At the LAK level, ordered AlSb0.6As0.4 (space group I-4m2) shows a CBM effective mass of 0.38 mₑ.

At the WC level, NbTaLi2O6 (space group C2) (+0.5% uniaxial strain along [010]) shows a CBM effective mass of 1.71 mₑ.

At the DFT (PBEsol) level, Zn2MgTe3 (space group P6_3mc) shows a CBM effective mass of 0.10 mₑ.

At the mBJ level, MgTaNbO6 (space group P42nm) shows a CBM effective mass of 2.08 mₑ.

At the DFT (PBEsol) level, HfSn5N8 (space group F-43m) shows a CBM effective mass of 0.13 mₑ.

At the DFT-LDA level, cubic BaTiO3 (space group Pm-3m) (at 6 GPa) shows a CBM effective mass of 0.53 mₑ. Experimentally, BaTiO3 (P4mm) has an electron mass of 6.5 m_e (n-type).

According to DFT (PBEsol), Hf2SrBaO6 (space group P4/mmm) (-1.6% biaxial strain in the (110) plane) has a CBM effective mass of 0.45 mₑ.

According to DFT (PBEsol), LaNaCs2Cl6 (space group P4/mmm) (at 4 GPa) has a CBM effective mass of 1.24 mₑ.

At the r2SCAN meta-GGA level, Pb2CdMgO6 (space group R3) shows a CBM effective mass of 0.16 mₑ.

According to DFT (PBEsol), Al2O3 (space group R-3) (-3% biaxial strain in the (0001) plane) has a CBM effective mass of 0.40 mₑ.

According to r2SCAN+rVV10, Sr2ZrTiO6 (space group Amm2) has a CBM effective mass of 0.74 mₑ.

According to DFT (PBEsol), TiHfSr3O7 (space group I4mm) (-2% biaxial strain in the (110) plane) has a CBM effective mass of 0.64 mₑ.

According to DFT (PBEsol), ZnCdSSe (space group Pmm2) (at 1 GPa) has a CBM effective mass of 0.10 mₑ.

At the PBE+rVV10L level, PbZrBa2O6 (space group Fm-3m) (-1% biaxial strain in the (001) plane) (remark: doubtful) shows a CBM effective mass of 0.36 mₑ.

According to DFT (PBE), 6H-SiC (space group P63mc) (+1.6% biaxial strain in the (0001) plane) has a CBM effective mass of 0.46 mₑ. When unstrained SiC (6H, P63mc) is measured, the electron mass is 0.69 m_e.

According to DFT (PBE), InLa2ScO6 (space group R3) has a CBM effective mass of 0.62 mₑ.

At the DFT (PBEsol) level, AgRb5Te3 (space group P-62m) shows a CBM effective mass of 0.24 mₑ.

At the vdW-DF-cx level, Ga5AlN6 (space group P31m) shows a CBM effective mass of 0.18 mₑ.

At the DFT (PBE) level, SnZn2GeO6 (space group R3) shows a CBM effective mass of 0.19 mₑ.

At the r2SCAN meta-GGA level, ZrHf3Ba4S12 (space group P-1) shows a CBM effective mass of 0.32 mₑ.

At the DFT (PBE) level, Cd2HgS2Se (space group P3m1) (remark: doubtful: the gap is so narrow that the bands may be inverted) shows a CBM effective mass of 0.03 mₑ.

According to DFT (PBE), Y3In4N7 (space group C2/m) has a CBM effective mass of 0.16 mₑ.

According to SCAN, K3Cl2Br (space group P-3m1) (+2% biaxial strain in the (0001) plane, other dimensions held) has a CBM effective mass of 0.39 mₑ.

At the DFT (PBE) level, GeSi3 (space group Pmn21) (remark: doubtful) shows a CBM effective mass of 0.27 mₑ.